HfTa2Ru3 (P4/mmm), on the lattice of HfZr2Ru3
functional: DFT-PBEsol
bulk resistivity × MFP, c direction: 13.09 10⁻¹⁶ Ω m²

Be5 Mg1 S2 Te4 (P3m1, trigonal), ε_[0001] = +3%, uniaxial
functional: DFT-HSE06
cell volume per atom: 21.5 A^3/atom

RbAlPH (P63mc), -3% biaxial strain in the (0001) plane
functional: PET-OMAD-S (machine-learned potential)
frequency of the lowest Γ-point optical mode (negative values denote imaginary frequencies): 62.45 cm⁻¹

Ga6P5As (Pmm2)
functional: DFT-r2SCAN
unit-cell parameter a: 3.880 Å
b lattice parameter: 11.65 Å
c-axis lattice parameter: 5.482 Å
volumetric mass density: 4.345 g/cc
mean nearest-neighbour (NN) spacing: 2.367 Å

Ba3Hf2S7 (I4/mmm)
functional: DFT-r2SCAN
harmonic mean of the directional hole effective masses: 0.822 mₑ

Al1 Ga2 N4 Sc1 (Amm2, orthorhombic), ε_[100] = +1.5%, uniaxial
functional: DD-RSH-CAM
calculated E_gap: 3.92 eV

Ni1 V4 (C2/m, monoclinic), -3% equibiaxial strain in (001)
functional: DFT-r2SCAN
calculated E_gap: 0.00 eV

C1 Hf3 N3 Ti1 (Pmmm, orthorhombic)
functional: DFT-r2SCAN
cell volume per atom: 11.3 A^3/atom

ordered Ba₀.₇₅Sr₀.₂₅ (Cmmm, orthorhombic)
functional: PET-OMat-S (machine-learned potential)
formation enthalpy: 0.00 eV atom⁻¹

Ga1 Hf2 Zn1 (Fm3̄m, cubic)
functional: DFT-r2SCAN
density of electronic states g(E) within roughly 0.2 eV on either side of the Fermi level: 0.732 states/eV per atom
mean Fermi velocity ⟨v_F⟩: 4.113 10⁵ m/s
unscreened plasma energy averaged over polarisation directions: 4.971 eV
bulk resistivity × MFP, directional mean: 10.41 10⁻¹⁶ Ω m²

Au1 I1 K2 (Fm3̄m, cubic)
functional: DFT-PBEsol
elastic stiffness constant C44: 7.24 GPa
Poisson's ratio (Hill): 0.267
v_L (polycrystal): 2.365 km s⁻¹
transverse wave speed c_T in a polycrystalline solid: 1.333 km s⁻¹
Debye temperature from elastic wave velocities: 136.7 K

La1 Rb2 S4 Sc1 (P3̄m1, trigonal)
functional: PET-MAD-S 1.6 (machine-learned potential)
compression modulus: 44 GPa

Mg1 Pb2 Se4 Sn1 (P2/m, monoclinic)
functional: HLE17
calculated E_gap: 0.67 eV

Li1 N1 Se1 Th1 (R3̄m, rhombohedral), sheared by +4.5% between the [112̄0] and [11̄00] axes
functional: DFT-r2SCAN
frequency of the lowest Γ-point optical mode (negative values denote imaginary frequencies): 82.77 cm⁻¹

Hf1 O2 (Pca2₁, orthorhombic), ε_[010] = -3%, uniaxial
functional: HSE06+BSE
n_BSE(589 nm): 2.255
experiment: unstrained Hf1 O2 (phase not stated): refractive index 1.95 (infrared)

ordered PtSe₁.₅Te₀.₅ (P3m1, trigonal), +2% [11̄00] uniaxial strain, lateral dimensions fixed
functional: r²SCAN+rVV10
density of electronic states g(E) within roughly 0.2 eV on either side of the Fermi level: 0.266 states/eV per atom

Br1 Cl1 O2 Sr2 Zn1 (I4mm, tetragonal)
functional: SevenNet-l3i5+D3(BJ) (machine-learned potential)
cell volume per atom: 18.9 A^3/atom

La1 O1 Te1 (I4/mmm, tetragonal)
functional: PBEsol0
calculated lowest direct band-gap energy E_dir: 1.866 eV

Ge3S4Se2 (P3m1)
functional: DFT (LDA)
remark: doubtful: it includes the strain energy of another functional's geometry
formation enthalpy: -0.28 eV atom⁻¹

In1 Zn3 (I4/mmm, tetragonal), fixed Pd₃In cell
functional: HSEsol+SOC
density of electronic states g(E) within roughly 0.2 eV on either side of the Fermi level: 0.245 states/eV per atom

Ca1 O6 Sr5 (C2/m, monoclinic)
functional: DFT-r2SCAN
cell volume per atom: 16.6 A^3/atom

ordered Mg₀.₂Zn₀.₈Se (I4̄m2, tetragonal), -4.5% equibiaxial strain in (001)
functional: DFT-r2SCAN
energy relative to the unstrained structure: 24.45 meV atom⁻¹
avg. in-plane stress (+ = tension): -3.909 GPa

Cl2 V1 (C2/m, monoclinic)
functional: r²SCAN+D3(BJ)
cell volume per atom: 21.1 A^3/atom

Au2 Sb1 Te1 (P6̄m2, hexagonal)
functional: DFT-PBEsol
density of electronic states g(E) within roughly 0.2 eV on either side of the Fermi level: 0.423 states/eV per atom
unscreened plasma energy averaged over polarisation directions: 7.100 eV
Drude ħω_p (ab-plane component): 6.990 eV
Drude plasma energy ħω_p along the c axis: 7.315 eV
bulk resistivity × MFP, directional mean: 10.91 10⁻¹⁶ Ω m²
bulk resistivity × MFP, basal plane: 11.13 10⁻¹⁶ Ω m²

Ag3 Pd2 (C2/m, monoclinic)
functional: SOGGA
density of electronic states g(E) within roughly 0.2 eV on either side of the Fermi level: 0.312 states/eV per atom

Ba1 Ir1 O6 Si1 (P312, trigonal), ε_[112̄0] = -2%, uniaxial
functional: DFT-PBEsol
remark: doubtful
cell volume per atom: 13.6 A^3/atom

Ag1 Ru2 W1 (Ama2, orthorhombic), fixed WRu₂Ir cell
functional: DFT-HSE06
calculated E_gap: 0.00 eV

Al1 Nb1 Pt1 (F4̄3m, cubic)
functional: DFT-PBEsol
compression modulus: 179 GPa

Co1 Mn1 Ni10 (C2/m, monoclinic)
functional: DFT-PBEsol
remark: without LO-TO splitting
highest Γ-point phonon frequency: 310 cm⁻¹

Cs1 Rb1 Se1 Zn1 (F4̄3m, cubic)
functional: PBEsol+D3(BJ)
static ε_r: 16.3

Cs1 S2 V1 (C2/c, monoclinic), fixed CsVSe₂ cell
functional: v2-sregTM
density of electronic states g(E) within roughly 0.2 eV on either side of the Fermi level: 0.789 states/eV per atom
DOS spin polarization near E_F: -36.99 %
max. atomic spin moment m_s: 1.167 μ_B

Mg2 Pt3 Sc1 (P4/mmm, tetragonal)
functional: DFT-HSE06
formation enthalpy: -1.14 eV atom⁻¹